Simulation summary

InGaZnO₄ (amorphous, low density, 4.75 g/cm³), Zn atom (with a share of the trapped electrons; neighbours O at 1.91, 2.00 and 2.12 Å; nearest metal In at 2.63 Å; 4.03 Å from the defect) at interstitial H (charge -1; as a hydroxyl; nearest metals Zn at 2.4 Å, In at 2.7 Å, Ga at 3.0 Å, Zn at 3.4 Å and Zn at 4.0 Å) by r2SCAN meta-GGA (remark: not checked against measurements; a learned potential made the glass; metals trap two of the electrons, and in HSE06 such forms are almost never as stable as charge +1; includes a lasting rearrangement of the glass; without the cell's charged background, about 0.2 eV higher per unit of positive charge; with the core hole its sign may differ) → Zn 1s XPS binding energy shift (initial-state approximation) referenced to the mean of all Zn sites in the defect-free film 0.48 eV, initial-state contribution to the Zn 1s binding energy shift, referenced to the same atom with no defect present 1.21 eV